bare copper(111), reaction Ru(EtCp)2 → C14H17Ru* + H* (by C-H scission; Ru(EtCp)2 = bis(ethylcyclopentadienyl)ruthenium) at a full inhibitor layer of butyl(dimethylamino)dimethylsilane (bound by SiMe2(nBu)(NMe2) → SiC8H20N* + ½ H2; 1.3 per nm²), 1.48 nm² periodic slab model | optB88-vdW//r2SCAN+rVV10 (remark: not checked against measurements; an unconfirmed saddle) | transition-state energy referenced to the reactants at infinite separation 0.91 eV | activation energy E_a referenced to the adsorbed state 2.01 eV | transition-state energy difference between the inhibited and uninhibited surfaces (inhibited − uninhibited, each at its best site) 0.73 eV
bare ruthenium(0001), H2 adsorbed on a full inhibitor layer of pivalic acid (bound by tBuCOOH → C5H9O2* + ½ H2; 3.8 per nm²), 1.57 nm² periodic slab model | r2SCAN+rVV10 (remark: this method missed its lab check on layers' densities and losses; a bond of the adsorbed molecule is much longer than in the gas) | ΔE_ads for the molecularly adsorbed state (negative = stable) -0.64 eV